First-principles data

We ran r2SCAN on r2SCAN+rVV10 geometries on a surface Ta atom (bonded to 5 N and H, and to C of the adsorbate; 0.7 Å below the adsorbate-free surface's top heavy atom; one of 2 alike) beside intact adsorbed AlMe3 on clean cubic TaN(100) in a distorted geometry (θ = 0.65 nm⁻²) (remark: the thin slab distorts; the surface is metastable, as it has a lower form) and found that its ground-state q_Bader(Ta) is 1.84 e and its final-state Bader charge of Ta, including the core-hole charge is 1.34 e.